Crystal, System, Method, Result
neutral B atom interacting with a neutral Ne atom in vacuum, in the lowest electronic state located, scalar-relativistic r²SCAN, highest occupied molecular orbital energy at a separation of 0.25 Å -5.23 eV; highest occupied molecular orbital energy at a separation of 0.3 Å -5.16 eV; highest occupied molecular orbital energy at a separation of 0.35 Å -3.81 eV; highest occupied molecular orbital energy at a separation of 0.4 Å -2.88 eV; highest occupied molecular orbital energy at a separation of 0.45 Å -2.75 eV; highest occupied molecular orbital energy at a separation of 0.5 Å -2.69 eV
an isolated pair of neutral Ti and Re atoms, lowest electronic state found, scalar-relativistic r²SCAN, highest occupied molecular orbital energy at a separation of 1.3 Å -3.27 eV; highest occupied molecular orbital energy at a separation of 1.4 Å -3.51 eV; highest occupied molecular orbital energy at a separation of 1.5 Å -3.82 eV; highest occupied molecular orbital energy at a separation of 1.6 Å -3.73 eV; highest occupied molecular orbital energy at a separation of 1.8 Å -4.10 eV; highest occupied molecular orbital energy at a separation of 2 Å -3.46 eV
neutral H atom interacting with a neutral B atom in vacuum, in the lowest electronic state located, scalar-relativistic r²SCAN, highest occupied molecular orbital energy at a separation of 0.05 Å -6.69 eV; highest occupied molecular orbital energy at a separation of 0.07 Å -6.74 eV; highest occupied molecular orbital energy at a separation of 0.1 Å -6.77 eV; highest occupied molecular orbital energy at a separation of 0.125 Å -6.74 eV; highest occupied molecular orbital energy at a separation of 0.15 Å -6.65 eV; highest occupied molecular orbital energy at a separation of 0.2 Å -6.31 eV
neutral Ru atom interacting with a neutral Pd atom in vacuum, in the lowest electronic state located, scalar-relativistic r²SCAN, highest occupied molecular orbital energy at a separation of 1.4 Å -4.09 eV; highest occupied molecular orbital energy at a separation of 1.5 Å -3.62 eV; highest occupied molecular orbital energy at a separation of 1.6 Å -4.01 eV; highest occupied molecular orbital energy at a separation of 1.8 Å -4.41 eV; highest occupied molecular orbital energy at a separation of 2 Å -4.57 eV; highest occupied molecular orbital energy at a separation of 2.2 Å -4.69 eV